Simulation summary

| formula | case | theory | remark | result |
|---|---|---|---|---|
| bare W(110) | bis(tert-butylimido)bis(dimethylamido)molybdenum adsorbed on a full inhibitor layer of pyridine (bound by pyridine → C5H4N* + ½ H2; 4.7 per nm²), less one molecule per cell,, 1.48 nm² cell | transition-state theory on r2SCAN+rVV10 | not checked against measurements; with estimated vibrations | molecular desorption activation energy from the local Arrhenius slope at 250 °C 1.11 eV; log10 A (s⁻¹), molecular desorption, 250 °C 19.7; log10 k_des (k_des in s⁻¹) for desorption of the intact molecule at 150 °C 6.4; log10 k_des (k_des in s⁻¹) for desorption of the intact molecule at 250 °C 9.0; log10 k_des (k_des in s⁻¹) for desorption of the intact molecule at 350 °C 10.7 |
| amorphous Al₂O₃ surface bearing 7.2 OH groups per nm² | MoCl5 adsorbed on a full inhibitor layer of (dimethylamino)trimethylsilane (bound by SiMe3(NMe2) + H* → SiC3H9* + C2H7N; 2.7 per nm²), less one molecule per cell,, 1.11 nm² cell | transition-state theory on rev-vdW-DF2//r2SCAN+rVV10 | not checked against measurements; one patch of a glass that a learned potential made; the slab has a lower form; with estimated vibrations | molecular desorption activation energy from the local Arrhenius slope at 400 °C 1.23 eV; log10 k_des (k_des in s⁻¹) for desorption of the intact molecule at 250 °C 5.2; log10 k_des (k_des in s⁻¹) for desorption of the intact molecule at 400 °C 7.9; log10 k_des (k_des in s⁻¹) for desorption of the intact molecule at 550 °C 9.6 |
| amorphous SiO₂ surface bearing 4.1 OH groups per nm² | methoxo(methyl)bis(methylcyclopentadienyl)hafnium adsorbed on a full inhibitor layer of butylphosphonic acid (bound by BuPO3H2 + OH* → PC4H10O3* + H2O; 3.4 per nm²), less one molecule per cell,, 1.45 nm² cell | transition-state theory on HSE06-D3(BJ)//r2SCAN+rVV10 | not checked against measurements; a better pose may have been missed; one patch of a glass that a learned potential made; the slab has a lower form; with estimated vibrations | molecular desorption activation energy from the local Arrhenius slope at 250 °C 0.88 eV; log10 k_des (k_des in s⁻¹) for desorption of the intact molecule at 150 °C 8.2; log10 k_des (k_des in s⁻¹) for desorption of the intact molecule at 250 °C 10.3; log10 k_des (k_des in s⁻¹) for desorption of the intact molecule at 350 °C 11.6 |
| clean Cu(111) | bis(ethylcyclopentadienyl)ruthenium adsorbed on a full inhibitor layer of methanesulfonic acid (bound by MeSO3H → CH3SO3* + ½ H2; 5.4 per nm²), 1.48 nm² cell | transition-state theory on r2SCAN+rVV10 | not checked against measurements; the reference layer relaxed to a lower form; with estimated vibrations | molecular desorption activation energy from the local Arrhenius slope at 250 °C 0.55 eV; log10 A (s⁻¹), molecular desorption, 250 °C 18.2; log10 k_des (k_des in s⁻¹) for desorption of the intact molecule at 150 °C 11.7; log10 k_des (k_des in s⁻¹) for desorption of the intact molecule at 250 °C 13.0 |